At the r2SCAN level, tetragonal Ni4TiAs2 (P42/mnm) shows a plasma frequency of 2.90 eV, a rms Fermi velocity of 2.43 ×10⁵ m/s, a resistivity times mean free path of 15.5 ×10⁻¹⁶ Ω m², a lowest plasma frequency of 2.56 eV, a highest plasma frequency of 3.47 eV and a resistivity times mean free path along best axis of 11.0 ×10⁻¹⁶ Ω m².

According to r2SCAN, ScPdAuSn (F-43m) has a plasma frequency of 5.15 eV, a rms Fermi velocity of 7.04 ×10⁵ m/s and a resistivity times mean free path of 13.5 ×10⁻¹⁶ Ω m².

At the r2SCAN level, Sc3TiRu4 (R-3m) shows a plasma frequency of 6.31 eV, a rms Fermi velocity of 6.16 ×10⁵ m/s, a resistivity times mean free path of 8.28 ×10⁻¹⁶ Ω m², a lowest plasma frequency of 6.28 eV, a highest plasma frequency of 6.35 eV and a resistivity times mean free path along best axis of 8.21 ×10⁻¹⁶ Ω m².

At the r2SCAN level, LaPd6B (R-3m) shows a plasma frequency of 3.32 eV, a rms Fermi velocity of 4.64 ×10⁵ m/s, a resistivity times mean free path of 22.2 ×10⁻¹⁶ Ω m², a lowest plasma frequency of 2.86 eV, a highest plasma frequency of 4.09 eV and a resistivity times mean free path along best axis of 14.5 ×10⁻¹⁶ Ω m².

At the r2SCAN level, orthorhombic NbHfAs (Pnma) shows a plasma frequency of 3.27 eV, a rms Fermi velocity of 3.91 ×10⁵ m/s, a resistivity times mean free path of 19.8 ×10⁻¹⁶ Ω m², a lowest plasma frequency of 2.78 eV, a highest plasma frequency of 3.55 eV and a resistivity times mean free path along best axis of 17.0 ×10⁻¹⁶ Ω m².

According to r2SCAN, CeCuIn (P-62m) has a plasma frequency of 1.72 eV, a rms Fermi velocity of 1.91 ×10⁵ m/s, a resistivity times mean free path of 34.6 ×10⁻¹⁶ Ω m², a lowest plasma frequency of 1.29 eV, a highest plasma frequency of 2.34 eV and a resistivity times mean free path along best axis of 17.9 ×10⁻¹⁶ Ω m².

According to r2SCAN, tetragonal Ag3CuSc4 (P4/mmm) has a plasma frequency of 4.80 eV, a rms Fermi velocity of 5.02 ×10⁵ m/s, a resistivity times mean free path of 11.2 ×10⁻¹⁶ Ω m², a lowest plasma frequency of 4.71 eV, a highest plasma frequency of 4.85 eV and a resistivity times mean free path along best axis of 10.6 ×10⁻¹⁶ Ω m².

According to r²SCAN+rVV10, monoclinic BiSn2Ba (Cm) has a plasma frequency of 3.02 eV, a rms Fermi velocity of 5.12 ×10⁵ m/s, a resistivity times mean free path of 30.5 ×10⁻¹⁶ Ω m², a lowest plasma frequency of 2.42 eV, a highest plasma frequency of 3.72 eV and a resistivity times mean free path along best axis of 22.2 ×10⁻¹⁶ Ω m².

According to r2SCAN, trigonal Y2CaS3 (P-3m1) has a plasma frequency of 3.43 eV, a rms Fermi velocity of 5.55 ×10⁵ m/s, a resistivity times mean free path of 25.8 ×10⁻¹⁶ Ω m², a lowest plasma frequency of 1.78 eV, a highest plasma frequency of 4.01 eV and a resistivity times mean free path along best axis of 19.3 ×10⁻¹⁶ Ω m².

According to r2SCAN, Ti3IrSe6 (R-3) has a plasma frequency of 2.39 eV, a rms Fermi velocity of 2.72 ×10⁵ m/s, a resistivity times mean free path of 24.8 ×10⁻¹⁶ Ω m², a lowest plasma frequency of 2.07 eV, a highest plasma frequency of 2.53 eV and a resistivity times mean free path along best axis of 21.9 ×10⁻¹⁶ Ω m².

According to r2SCAN, orthorhombic In4PtNiSr2 (Amm2) has a plasma frequency of 3.81 eV, a rms Fermi velocity of 5.67 ×10⁵ m/s, a resistivity times mean free path of 20.7 ×10⁻¹⁶ Ω m², a lowest plasma frequency of 3.24 eV, a highest plasma frequency of 4.08 eV and a resistivity times mean free path along best axis of 18.3 ×10⁻¹⁶ Ω m².

At the r2SCAN level, orthorhombic InAuEu (Pnma) shows a plasma frequency of 2.31 eV, a rms Fermi velocity of 3.01 ×10⁵ m/s, a resistivity times mean free path of 30.4 ×10⁻¹⁶ Ω m², a lowest plasma frequency of 2.13 eV, a highest plasma frequency of 2.61 eV and a resistivity times mean free path along best axis of 25.4 ×10⁻¹⁶ Ω m².

According to r2SCAN, WRh2Zn (P4/mmm) has a plasma frequency of 6.49 eV, a rms Fermi velocity of 6.75 ×10⁵ m/s, a resistivity times mean free path of 8.14 ×10⁻¹⁶ Ω m², a lowest plasma frequency of 6.18 eV, a highest plasma frequency of 6.64 eV and a resistivity times mean free path along best axis of 7.59 ×10⁻¹⁶ Ω m².

According to r²SCAN+rVV10, tetragonal NbHf2Te2 (I4/mmm) has a plasma frequency of 3.53 eV, a rms Fermi velocity of 5.07 ×10⁵ m/s, a resistivity times mean free path of 21.1 ×10⁻¹⁶ Ω m², a lowest plasma frequency of 1.98 eV, a highest plasma frequency of 4.09 eV and a resistivity times mean free path along best axis of 16.0 ×10⁻¹⁶ Ω m².

At the r2SCAN level, orthorhombic PdCu2Se4 (Imma) shows a plasma frequency of 2.97 eV, a rms Fermi velocity of 3.38 ×10⁵ m/s, a resistivity times mean free path of 19.9 ×10⁻¹⁶ Ω m², a lowest plasma frequency of 2.54 eV, a highest plasma frequency of 3.32 eV and a resistivity times mean free path along best axis of 16.6 ×10⁻¹⁶ Ω m².

According to r2SCAN, monoclinic ZnZr2Sb (P21/m) has a plasma frequency of 3.38 eV, a rms Fermi velocity of 4.25 ×10⁵ m/s, a resistivity times mean free path of 19.3 ×10⁻¹⁶ Ω m², a lowest plasma frequency of 2.44 eV, a highest plasma frequency of 4.32 eV and a resistivity times mean free path along best axis of 11.8 ×10⁻¹⁶ Ω m².

According to r2SCAN, orthorhombic ZnNi2Co (Pmmm) has a plasma frequency of 6.03 eV, a rms Fermi velocity of 4.57 ×10⁵ m/s, a resistivity times mean free path of 8.32 ×10⁻¹⁶ Ω m², a lowest plasma frequency of 5.41 eV, a highest plasma frequency of 6.56 eV and a resistivity times mean free path along best axis of 7.45 ×10⁻¹⁶ Ω m².

At the r2SCAN level, orthorhombic In4Pd2LaBa (Amm2) shows a plasma frequency of 3.31 eV, a rms Fermi velocity of 4.33 ×10⁵ m/s, a resistivity times mean free path of 20.9 ×10⁻¹⁶ Ω m², a lowest plasma frequency of 3.08 eV, a highest plasma frequency of 3.53 eV and a resistivity times mean free path along best axis of 17.9 ×10⁻¹⁶ Ω m².

According to r2SCAN, tetragonal Al2Co4TiSc (P4/mmm) has a plasma frequency of 3.88 eV, a rms Fermi velocity of 5.56 ×10⁵ m/s, a resistivity times mean free path of 18.9 ×10⁻¹⁶ Ω m², a lowest plasma frequency of 3.38 eV, a highest plasma frequency of 4.73 eV and a resistivity times mean free path along best axis of 12.9 ×10⁻¹⁶ Ω m².

According to r2SCAN, tetragonal Sn3PtRh4Sr2 (P-4m2) has a plasma frequency of 2.76 eV, a rms Fermi velocity of 4.32 ×10⁵ m/s, a resistivity times mean free path of 30.0 ×10⁻¹⁶ Ω m², a lowest plasma frequency of 2.67 eV, a highest plasma frequency of 2.80 eV and a resistivity times mean free path along best axis of 29.8 ×10⁻¹⁶ Ω m².

According to r2SCAN, orthorhombic CrMo2Si (Ama2) has a plasma frequency of 4.70 eV, a rms Fermi velocity of 4.92 ×10⁵ m/s, a resistivity times mean free path of 11.1 ×10⁻¹⁶ Ω m², a lowest plasma frequency of 4.57 eV, a highest plasma frequency of 4.78 eV and a resistivity times mean free path along best axis of 10.8 ×10⁻¹⁶ Ω m².

According to r2SCAN, orthorhombic Bi2Au3Mg8 (Cmmm) has a plasma frequency of 3.27 eV, a rms Fermi velocity of 6.60 ×10⁵ m/s, a resistivity times mean free path of 31.4 ×10⁻¹⁶ Ω m², a lowest plasma frequency of 2.96 eV, a highest plasma frequency of 3.63 eV and a resistivity times mean free path along best axis of 25.6 ×10⁻¹⁶ Ω m².

According to r2SCAN, orthorhombic Ga3NiCo (Imma) has a plasma frequency of 3.27 eV, a rms Fermi velocity of 4.15 ×10⁵ m/s, a resistivity times mean free path of 20.8 ×10⁻¹⁶ Ω m², a lowest plasma frequency of 2.48 eV, a highest plasma frequency of 4.44 eV and a resistivity times mean free path along best axis of 11.1 ×10⁻¹⁶ Ω m².

According to r²SCAN+rVV10, monoclinic SnCeNa2Cl8 (P2/m) has a plasma frequency of 0.86 eV, a rms Fermi velocity of 0.98 ×10⁵ m/s, a resistivity times mean free path of 128 ×10⁻¹⁶ Ω m², a lowest plasma frequency of 0.11 eV, a highest plasma frequency of 1.24 eV and a resistivity times mean free path along best axis of 66.1 ×10⁻¹⁶ Ω m².